| crystal | symmetry | method | result |
|---|---|---|---|
| TiCrN2 | #166 | PBEsol | shear modulus 190 GPa; Young's modulus 469 GPa |
| CrAlO3 | #148 | r²SCAN+U | formation energy -2.87 eV/atom |